{"compound": "amorphous InGaZnO4 quenched at 270 K/ps", "system": "O atom (bonded to 1 In and 3 Zn; 3.32 Å from the defect) at an O vacancy holding one H (charge -1; as H on metal; the missing O was bonded to 1 In, 1 Ga and 2 Zn; nearest metals Zn at 1.8 Å, In at 2.0 Å, Ga at 2.2 Å, Zn at 2.3 Å and In at 3.4 Å)", "method": "HSE06 on r2SCAN geometries", "remark": "such values missed their lab check; a learned potential made the glass; it may ionize in a larger cell; metals trap two of the electrons, and in HSE06 such forms are almost never as stable as charge +1; includes a lasting rearrangement of the glass", "¹⁷O quadrupolar coupling constant C_Q [MHz]": 2.71}